Calculated properties

Within LDA, trigonal GaCsSbH (P3m1, #156) is found to have a direction-averaged hole mass m_h (harmonic mean) of 0.104 m0, a modulus of rigidity (Hill average) of 18.56 GPa, an E_VRH of 46.41 GPa, a single-crystal elastic constant C11 of 73.57 GPa and a single-crystal elastic constant C12 of 21.57 GPa.

Within GGA-PBEsol, trigonal AlGaAsSb (P3m1, #156) is found to have a modulus of rigidity (Hill average) of 34.31 GPa, an E_VRH of 86.72 GPa, a single-crystal elastic constant C11 of 112.8 GPa, a single-crystal elastic constant C12 of 40.91 GPa and a single-crystal elastic constant C13 of 28.40 GPa.

cubic Na8Se3S (Pm-3m, #221) was studied in GGA-PBEsol (remark: doubtful), where its direction-averaged hole mass m_h (harmonic mean) equals 0.776 m0.

PtAl (P3m1) was studied in r²SCAN, where its out-of-plane (c-axis) ρλ product equals 19.92 10⁻¹⁶ Ω m².